Crystal & Functional & h_Al above the clean-surface top atomic plane [angstrom] & Distance of Al from the ideal lattice position [angstrom] & d$_{min}$(Al–Si) [angstrom] & d$_{min}$(Al–Mo) [angstrom] & Atoms-in-molecules (AIM) charge of aluminum [e] & Maximum host-atom displacement Δr$_{max}$ [angstrom] \\
\hline
Al in place of one Si atom 0.6 Å below the Si-terminated hexagonal MoSi2(10-11) surface & rev-vdW-DF2 & -0.43 & 0.15 & 2.58 & 2.68 & 1.07 & 0.06 \\